- tetragonal TaNb2V (P4/mmm): r2SCAN formation energy per atom 0.03 eV/atom
- monoclinic Y2GeCl8 (C2/m): r2SCAN+rVV10 formation energy per atom -2.18 eV/atom